When HCO* → CO* + H* on Ru(10-11) is calculated with RPBE//rev-vdW-DF2, the E_TS − E_IS, with the adsorbed reactant as initial state is 0.52 eV. We ran r2SCAN+rVV10//rev-vdW-DF2 on the C2H5* fragmentation step giving CH3* + CH2* on an Ir(111) slab (remark: the same calculation in rev-vdW-DF2 missed its lab check) and found that its E_TS − E_IS, with the adsorbed reactant as initial state is 1.41 eV. When the reaction Mo((CH3)3CN)(N(CH3)2)2* → Mo((CH3)3CN)(N(CH3)2)* + N(CH3)2* on Mo(321) is calculated with r2SCAN+rVV10//rev-vdW-DF2 (remark: the same calculation in rev-vdW-DF2 missed its lab check), the E_TS − E_IS, with the adsorbed reactant as initial state is 0.27 eV. We ran optB88-vdW//rev-vdW-DF2 on the reaction CH3CHC(O)CHCHCHCH* → CH3CHC(O)CHCHCHC* + H* on Rh(111) (remark: the same calculation in rev-vdW-DF2 missed its lab check) and found that its E_TS − E_IS, with the adsorbed reactant as initial state is 0.46 eV.